{"compound": "Al2O3: α-Al2O3 with 1 O and 1 H added, in charge state −1, structure cdbc1c", "method": "PBEsol", "energy relative to the starting structure [eV]": -1.37}
{"compound": "CrGa4", "space_group": "Im-3m, no. 229", "method": "r2SCAN meta-GGA", "cell volume per atom [Å3/atom]": 17.6}
{"compound": "GdCo3", "space_group": "C2/m, no. 12", "system": "H_i", "method": "r2SCAN meta-GGA", "E_b of one added H atom [eV]": 0.16, "V(host + one H atom) − V(host) [Å^3]": 2.0, "total magnetic moment of the cell with one extra H atom relative to the pristine cell [Bohr magnetons]": 0.55}
{"compound": "Ca3Ag2Si4", "space_group": "P-62m", "method": "r2SCAN meta-GGA", "magnetic moment per atom [Bohr magnetons per atom]": 0.00}
{"compound": "ZrFeAs", "space_group": "P-62m, no. 189", "method": "r2SCAN meta-GGA", "maximum local magnetic moment [Bohr magnetons]": 2.32, "magnetization [T]": 0.00, "Fermi-level spin polarization magnitude [%]": 0.0, "energetic preference for ferromagnetism over the lowest-lying alternative ordering [meV per magnetic atom]": -108}
{"compound": "Si: the Si(001) surface with 1 Ge, 1 O, 1 Si and 3 H added, structure 528c76", "method": "r2SCAN meta-GGA", "energy relative to the starting structure [eV]": -4.87}
{"compound": "Y7S8", "space_group": "Fm-3m, no. 225", "method": "r²SCAN+rVV10", "cell volume per atom [Å3/atom]": 22.1}
{"compound": "HfO2: polar orthorhombic HfO2 with 3 O removed, in charge state +2, structure 3a58ff", "method": "PBEsol", "energy relative to the starting structure [eV]": 0.22}